According to r2SCAN+rVV10, C<sub>17</sub>H<sub>12</sub>Cl<sub>2</sub>FeO (space group #2) has a number of electrons in occupied 3d states per Fe atom of 6.7, a mean energy of the filled iron 3d states measured from the valence band edge of -0.59 eV, a number of electrons in occupied 1s states per H atom of 0.7, a mean energy of the filled hydrogen 1s states measured from the valence band edge of -6.86 eV, a number of electrons in occupied 2p states per C atom of 2.8 and a mean energy of the filled carbon 2p states measured from the valence band edge of -5.44 eV.

According to r²SCAN, Y<sub>6</sub>MoO<sub>12</sub> (space group #148) has a number of electrons in occupied 4d states per Y atom of 1.2, a mean energy of the filled yttrium 4d states measured from the valence band edge of -2.18 eV, a number of electrons in occupied 4d states per Mo atom of 3.3, a mean energy of the filled molybdenum 4d states measured from the valence band edge of -4.33 eV, a number of electrons in occupied 2p states per O atom of 4.9 and a mean energy of the filled oxygen 2p states measured from the valence band edge of -1.74 eV.

According to r2SCAN+rVV10, C<sub>4</sub>H<sub>4</sub>BrCuO<sub>4</sub>PS (space group #14) has a number of electrons in occupied 3p states per P atom of 1.3, a mean energy of the filled phosphorus 3p states measured from the valence band edge of -5.91 eV, a number of electrons in occupied 2p states per O atom of 5.1, a mean energy of the filled oxygen 2p states measured from the valence band edge of -3.90 eV, a number of electrons in occupied 3p states per S atom of 3.7 and a mean energy of the filled sulfur 3p states measured from the valence band edge of -3.33 eV.

According to r2SCAN+rVV10, C<sub>6</sub>H<sub>5</sub>FN<sub>2</sub>O<sub>4</sub> (space group #7) has a number of electrons in occupied 2p states per C atom of 2.1, a mean energy of the filled carbon 2p states measured from the valence band edge of -6.09 eV, a number of electrons in occupied 1s states per H atom of 0.5, a mean energy of the filled hydrogen 1s states measured from the valence band edge of -6.56 eV, a number of electrons in occupied 2p states per O atom of 4.6 and a mean energy of the filled oxygen 2p states measured from the valence band edge of -3.75 eV.

At the r2SCAN+U+rVV10 level, RbCuBr<sub>3</sub> (space group #139) shows a number of electrons in occupied 4p states per Rb atom of 6.0, a normalized first moment of the occupied Rb 4p projected density of states about E<sub>F</sub> of -9.77 eV, a number of electrons in occupied 3d states per Cu atom of 9.6, a normalized first moment of the occupied Cu 3d projected density of states about E<sub>F</sub> of -3.19 eV, a number of electrons in occupied 4p states per Br atom of 5.5 and a normalized first moment of the occupied Br 4p projected density of states about E<sub>F</sub> of -2.12 eV.

At the r²SCAN level, IrPd<sub>2</sub>Sn<sub>4</sub> (space group #166) shows a number of electrons in occupied 5p states per Sn atom of 2.5 and a normalized first moment of the occupied Sn 5p projected density of states about E<sub>F</sub> of -3.51 eV.

According to r²SCAN, CePdCuGe2 (space group I-4m2) has a number of electrons in occupied 3d states per Cu atom of 9.7, a normalized first moment of the occupied Cu 3d projected density of states about E<sub>F</sub> of -3.22 eV, a number of electrons in occupied 4s states per Ge atom of 1.4, a normalized first moment of the occupied Ge 4s projected density of states about E<sub>F</sub> of -9.01 eV, a number of electrons in occupied 4p states per Ge atom of 3.0 and a normalized first moment of the occupied Ge 4p projected density of states about E<sub>F</sub> of -3.16 eV.

According to r2SCAN+rVV10, Ba<sub>2</sub>CuSnS<sub>5</sub> (space group #36) has a number of electrons in occupied 5p states per Sn atom of 2.0, a number of electrons in occupied 3p states per S atom of 5.0 and a normalized first moment of the occupied S 3p projected density of states about E<sub>F</sub> of -2.23 eV.

At the r²SCAN level, ScPt (space group #63) shows a number of electrons in occupied 3d states per Sc atom of 1.8, a normalized first moment of the occupied Sc 3d projected density of states about E<sub>F</sub> of -2.61 eV, a number of electrons in occupied 5d states per Pt atom of 9.1 and a normalized first moment of the occupied Pt 5d projected density of states about E<sub>F</sub> of -3.61 eV.

According to r2SCAN+rVV10, RbBiZn<sub>2</sub>Br<sub>8</sub> (space group #148) has a number of electrons in occupied 4p states per Rb atom of 6.0, a mean energy of the filled rubidium 4p states measured from the valence band edge of -9.63 eV, a number of electrons in occupied 6s states per Bi atom of 2.0, a mean energy of the filled bismuth 6s states measured from the valence band edge of -9.93 eV, a number of electrons in occupied 6p states per Bi atom of 2.0 and a number of electrons in occupied 3d states per Zn atom of 10.

According to r²SCAN, SrMg<sub>6</sub>Ga<sub>2</sub> (space group #123) has a number of electrons in occupied 4s states per Ga atom of 1.5, a normalized first moment of the occupied Ga 4s projected density of states about E<sub>F</sub> of -6.14 eV, a number of electrons in occupied 4p states per Ga atom of 3.3 and a normalized first moment of the occupied Ga 4p projected density of states about E<sub>F</sub> of -1.89 eV.

At the r2SCAN+rVV10 level, C<sub>15</sub>H<sub>9</sub>BrN<sub>6</sub>O<sub>8</sub> (space group #2) shows a number of electrons in occupied 2p states per N atom of 2.2, a mean energy of the filled nitrogen 2p states measured from the valence band edge of -7.91 eV, a number of electrons in occupied 4p states per Br atom of 5.7 and a mean energy of the filled bromine 4p states measured from the valence band edge of -0.10 eV.

At the r²SCAN level, Mg<sub>3</sub>NiIr<sub>2</sub> (space group #65) shows a number of electrons in occupied 3d states per Ni atom of 9.0, a normalized first moment of the occupied Ni 3d projected density of states about E<sub>F</sub> of -1.41 eV, a number of electrons in occupied 5d states per Ir atom of 8.6 and a normalized first moment of the occupied Ir 5d projected density of states about E<sub>F</sub> of -2.01 eV.

At the r²SCAN level, Y<sub>8</sub>AgGe<sub>5</sub> (space group #82) shows a number of electrons in occupied 4p states per Ge atom of 3.3 and a normalized first moment of the occupied Ge 4p projected density of states about E<sub>F</sub> of -1.98 eV.

At the r²SCAN level, Gd4Zn5Ge6 (space group Cmc21) shows a number of electrons in occupied 4s states per Ge atom of 1.5, a normalized first moment of the occupied Ge 4s projected density of states about E<sub>F</sub> of -9.01 eV, a number of electrons in occupied 4p states per Ge atom of 3.5 and a normalized first moment of the occupied Ge 4p projected density of states about E<sub>F</sub> of -2.91 eV.

According to r²SCAN, SrIrAs<sub>2</sub> (space group #63) has a number of electrons in occupied 5d states per Ir atom of 8.1, a normalized first moment of the occupied Ir 5d projected density of states about E<sub>F</sub> of -3.15 eV, a number of electrons in occupied 4s states per As atom of 1.7, a normalized first moment of the occupied As 4s projected density of states about E<sub>F</sub> of -11.53 eV, a number of electrons in occupied 4p states per As atom of 3.8 and a normalized first moment of the occupied As 4p projected density of states about E<sub>F</sub> of -3.77 eV.